Calculated properties

formula & space group & case & theory & remark & surface formation energy [J/m2] \\
\hline
Ba2SiO4 & Pnma & (001) facet & r²SCAN & may be polar & 1.29 \\